formula	case	method	remark	ΔE$_{mix}$ vs. isostructural 2D HfS$_{2}$ and 2D HfSe$_{2}$ [meV/atom]
ordered HfSe$_{1.25}$S$_{0.75}$	freestanding sheet	WC	doubtful: it includes the strain energy of another functional's geometry	0.772